TlIn2N3O6 in C2 by HSE06 (remark: doubtful: it includes the strain energy of another functional's geometry) → E_mix (ref. TlNO2 and InNO2, both P3121) -2.137 meV atom⁻¹